According to DFT-LDA, CH3F2NOS (P-1) has an electron effective mass m* of 1.87 m_e.
According to DFT-LDA, Mg2AgCl5 (Cmcm) has an electron effective mass m* of 0.37 m_e.
At the rVV10 level, SrPtBr6 (R-3m) (remark: doubtful) shows an electron effective mass m* of 0.22 m_e.
According to r²SCAN, BaSrCuAsO (P-1) has an electron effective mass m* of 0.75 m_e.
At the TM level, Mg3N2 (P-3m1, no. 164) (+3% biaxial (11-20) strain at constant perpendicular cell length) shows an electron effective mass m* of 0.15 m_e.
According to DFT-LDA, Au3NbS3Se (R3m, no. 160) (using the Ag3NbS3Se cell parameters) has an electron effective mass m* of 0.25 m_e.
At the rev-vdW-DF2 level, Zr4N4AtI3 (P-1) shows an electron effective mass m* of 0.41 m_e.
At the MS2 level, W4S3Se5 (Pm) (+1.6% biaxial strain in the (001) plane, other dimensions held) shows an electron effective mass m* of 0.46 m_e.
According to GGA-PBEsol, InO4V-V (under biaxial strain of +1.6% in the (001) plane) has an electron effective mass m* of 1.93 m_e.
At the r²SCAN level, Pb2SSnTe2 (C2/c, no. 15) (remark: doubtful) shows an electron effective mass m* of 0.15 m_e.
At the r²SCAN level, AuCs3Ge4 (Pmmn, no. 59) shows an electron effective mass m* of 0.69 m_e.
At the WC level, NaLiZnS2 (P3m1) (+0.75% biaxial strain in the (0001) plane) shows an electron effective mass m* of 0.20 m_e.
At the rev-vdW-DF2 level, Se (C2/c, no. 15) (P = 2 GPa) shows an electron effective mass m* of 0.17 m_e.
At the r²SCAN level, wurtzite-derived Mg2N3P (under biaxial strain of +1.2% in the (100) plane) shows an electron effective mass m* of 0.39 m_e.
At the r²SCAN level, Bi4Co3IrTi4 (P-43m, no. 215) shows an electron effective mass m* of 1.55 m_e.
According to r²SCAN+D3(BJ), C4H3Cl2NS (P21/c, no. 14) (P = 3 GPa) has an electron effective mass m* of 1.39 m_e.
At the r²SCAN level, MgZn3STe3 (R3m) shows an electron effective mass m* of 0.20 m_e.
At the r²SCAN level, As4Rh4SeTe3 (R3, no. 146) shows an electron effective mass m* of 0.41 m_e.
At the rev-vdW-DF2 level, S8TiZr3 (R-3m, no. 166) shows an electron effective mass m* of 0.49 m_e.
According to HLE17, AgGaS3Zn (Cm, no. 8) (under biaxial strain of +2% in the (001) plane) has an electron effective mass m* of 0.25 m_e.
According to GGA-PBEsol, As2AuK4Rb (R-3m, no. 166) has an electron effective mass m* of 0.21 m_e.
At the DFT-LDA level, ZrS3 (Cmcm) (+1.5% uniaxial strain along [001]) shows an electron effective mass m* of 0.74 m_e.
According to HSE06+D3, CS2 (Cmce, no. 64) (P = 2 GPa) has an electron effective mass m* of 0.76 m_e.
At the r²SCAN+D3(BJ) level, S5V2 (Pmmn, no. 59) shows an electron effective mass m* of 1.31 m_e.
According to DFT-LDA, C2H6Cl5SeTa (Cmc21, no. 36) (remark: doubtful) has an electron effective mass m* of 4.52 m_e.
According to GGA-PBEsol, Hf3O10Sr4 (I4/mmm, no. 139) (under biaxial strain of -1% in the (110) plane) has an electron effective mass m* of 0.48 m_e.
At the r²SCAN level, KNaTl2Cl8 (I-4) (-3% uniaxial strain along [100]) shows an electron effective mass m* of 0.58 m_e.
At the HSE06+D3(BJ) level, Ag2Br6Te (R-3, no. 148) shows an electron effective mass m* of 1.76 m_e.
According to mTASK, Sc2AsSbO8 (Cmmm) has an electron effective mass m* of 0.38 m_e.
According to mTASK, Al4As5Ga (I-4m2, no. 119) (remark: doubtful) has an electron effective mass m* of 0.27 m_e.
At the BLYP level, CdMg4S6Sn (P2/m, no. 10) (using the Mg4CdZnS6 cell parameters) shows an electron effective mass m* of 0.32 m_e.
At the rev-vdW-DF2 level, Ga2SSe (R3m, no. 160) (under biaxial strain of +2% in the (0001) plane) shows an electron effective mass m* of 0.12 m_e.